First-principles data

According to B2GP-PLYP-D3(BJ)//ωB97X-D3(BJ), the reaction Ge(NCO)4(g) + e⁻ → Ge(NCO)3⁻(g) + NCO(g) (remark: not checked against measurements) has a thermochemical threshold energy at 0 K of 0.29 eV.
At the ωB97M-V//ωB97X-D3(BJ) level, the gas-phase dissociative ionization e⁻ + AuMe2(PMe3) → AuMe2⁺ + PMe3 + 2 e⁻ (remark: not checked against measurements) shows a thermochemical threshold energy at 0 K of 8.52 eV.
According to PBE0-D3(BJ)//ωB97X-D3(BJ), the gas-phase ion-pair formation e⁻ + SiMe2Ph → SiMe2⁺ + Ph⁻ + e⁻ (remark: not checked against measurements) has a thermochemical threshold energy at 0 K of 9.96 eV.
According to ωB97M-V//ωB97X-D3(BJ), the gas-phase ion-pair formation e⁻ + AsHF → AsH⁺ + F⁻ + e⁻ (remark: not checked against measurements) has a thermochemical threshold energy at 0 K of 10.34 eV.